{"compound": "wurtzite HgSe", "space_group": "P63mc", "method": "DFT-PBEsol", "theoretical density [g cm⁻³]": 7.990, "mean nearest-neighbour (NN) spacing [Å]": 2.660, "a-axis lattice constant [Å]": 4.346, "lattice parameter c [Å]": 7.105, "average distance from the Se site to its 4 nearest neighbors [Å]": 2.662, "observed": "HgSe (cubic, F-43m): density 8.26 g/cm³"}